DFT results

4H-carborundum in P6₃mc, complex of a substitutional nitrogen impurity at the carbon site and a substitutional titanium impurity at the silicon site, 4H polytype, charge 0, spin 1/2, on the hexagonal site of C and the quasi-cubic site of Si, about Cs symmetry, nucleus: C with 3 Si at 1.85 Å and 1 Ti at 2.13 Å, 2.13 Å from the atom with the most spin; DD-PBE0 on HSE06 geometries; isotropic ¹³C hyperfine coupling constant: -14.7 MHz; axial component b of the carbon-13 hyperfine tensor (A∥ = a + 2b): -0.87 MHz; spin-up minus spin-down electron count in the atom's Voronoi cell: 0.015 electrons
V_Ge near the SiO₂/Si₀.₅Ge₀.₅(001) interface with Si₀.₅Ge₀.₅ coherently strained to Si, 2.0 angstroms inside the Si₀.₅Ge₀.₅ from interface 2, at a site with 1 Ge and 3 Si bonds; HISS (remark: one site in one model; a nearby site is lower; a lower state of another sort isn't counted; the defect moves or rebonds away from this site; includes a wider rearrangement of the stack; not converged with the cell's size; the same calculation in HSE06 missed its lab check); effective correlation energy U (negative for negative-U behavior), charge state -1: -0.10 eV
adsorbate-free TiN(100), one impact of a neutral 5 eV Cl atom, normal incidence, impact line 1.08 Å from a top N atom and 1.12 Å from a Ti atom 0.2 Å below the top, slab at 0 K; r²SCAN molecular dynamics (remark: not checked against measurements; an atom too slow to escape was removed all the same; one trajectory, not a mean); number of substrate bonds left broken: 0.00
amorphous In-Ga-Zn oxide (In:Ga:Zn = 4:2:3), In atom (with a share of the trapped electrons; neighbours O at 2.05, 2.16, 2.20, 2.31 and 2.42 Å; nearest metal Zn at 2.98 Å; 2.14 Å from the defect) at an O vacancy with one H 3.4 Å away (charge -1; as H on metal; the missing O was bonded to 1 In, 1 Ga and 2 Zn; the metals nearest to the vacant site are In at 1.4 Å, In at 2.1 Å, In at 2.1 Å, Zn at 3.0 Å and Ga at 3.4 Å); HSE06 ΔSCF on r²SCAN geometries (remark: not checked against measurements; a learned potential made the glass; metals trap two of the electrons, and in HSE06 such forms are almost never as stable as charge +1; without the cell's charged background, about 0.2 eV higher per unit of positive charge); core-electron binding energy shift ΔCEBE of In 3d from the In mean in the defect-free film: -0.52 eV
ordered Mg₀.₅Zn₀.₅Se in P-4m2, substitutional arsenic impurity at the selenium site, alloy with an ordered atomic arrangement; r²SCAN+rVV10 with HSE06 band edges (remark: this method missed its lab check on levels); zero-phonon line energy E_ZPL for capture of an electron by the defect with charge 0: 1.71 eV; reorganisation energy λ for electron capture by a centre of charge 0: 0.47 eV; mean phonon energy ħω for electron capture at q = 0: 29 meV; Huang–Rhys factor (lower bound) for electron capture in the 0 charge state: 16.3; classical CC-diagram barrier to nonradiative electron trapping by a defect of charge 0: 0.83 eV; emission FWHM at 300 K for electron capture in charge state 0: 0.38 eV
reaction (Cp)* → cyclo[CCHCHCHCH]* + H* on Ir(111) precovered with 3.9 N per nm², A = 1.03 nm²; rev-vdW-DF2 (remark: not checked against measurements); surface reaction energy ΔE, each adsorbate in its own cell: 0.64 eV
Ta2C in P-3m1, Pt on Ta's site, rich limits set by the pure elements or spontaneous vacancies, ignoring other compounds; optB86b-vdW on r²SCAN geometries (remark: not checked against measurements); defect formation energy of dissolved Pt, Ta-rich chemical potentials, bulk Pt reference: 2.14 eV; defect formation energy of dissolved Pt, C-rich chemical potentials, bulk Pt reference: 1.15 eV
monoclinic hafnium(IV) oxide in P2₁/c, complex of a substitutional sulfur impurity at the oxygen site and a substitutional tin impurity at the hafnium site, charge +1, spin 1/2, on the O site with 3 Hf at a mean 2.08 Å, about C1 symmetry, nucleus: O with 2 Hf at 2.08 to 2.09 Å, 1 Sn at 2.22 Å and 1 S at 2.37 Å, 2.37 Å from the atom with the most spin; hybrid DFT (HSE06) (remark: this charge is never the stable one); p-projected spin magnetization within the atom's PAW sphere: 0.306 electrons
uncovered Cu(100) substrate, one impact of a neutral 25 eV Ar atom, normally incident on a substrate at 0 K, aimed 0.1 Å off the outermost copper atom, along a line 0.10 Å from top-layer copper and 1.69 Å from copper 1.8 Å beneath the top; RPBE on r²SCAN geometries (remark: not checked against measurements; one trajectory, not a mean; too near zero to tell its sign); energy of the relaxed post-impact slab and all outgoing species at rest, relative to the initial slab plus the isolated projectile: -0.69 eV
clean α-Al₂O₃(0001), Nb atom (bonded to 5 Cl, and to 3 O of the surface) of intact adsorbed NbCl5, coverage 0.73 × 10¹⁴ cm⁻²; PBEsol ΔSCF on r²SCAN+rVV10 geometries (remark: not checked against measurements; at best metastable, as a reacted form is lower; less sure, as electrons probably drifted into a level that the hole pulls down; less sure for a transition metal in a compound); Nb 3d5/2 core-level shift with respect to Nb bound to 5 Cl atoms in gaseous NbCl₅: -1.67 eV
scission of Al(CH₃)F₂* into AlF₂* and CH₃* on Al-terminated ZrAl₃ (110) in the D0₂₃ (ZrAl3-type) structure; rev-vdW-DF2 (remark: this method puts whole depositions too far uphill); surface reaction energy ΔE, each adsorbate in its own cell: 0.50 eV
otherwise H-covered Si(110), reaction SiHCl3(g) → SiCl3* + H* (dissociative adsorption) at two top atoms that face each other across a trough (bare Si and bare Si), 1.25 nm² cell; transition-state theory on rev-vdW-DF2//r²SCAN+rVV10 (remark: r2SCAN+rVV10 missed its lab check on barriers); common logarithm of the barrier-crossing frequency per free site, in s⁻¹, from the gas at 1 Torr and 400 °C: 3.3; common logarithm of the barrier-crossing frequency per free site, in s⁻¹, from the gas at 1 Torr and 600 °C: 3.1; common logarithm of the barrier-crossing frequency per free site, in s⁻¹, from the gas at 1 Torr and 800 °C: 3.0; common logarithm of the barrier-crossing frequency per free site, in s⁻¹, from the gas at 1 Torr and 1000 °C: 3.0; log10 of the surface reaction rate constant in s⁻¹, starting from the adsorbed state, at 400 °C: 12.2; log10 of the surface reaction rate constant in s⁻¹, starting from the adsorbed state, at 600 °C: 12.3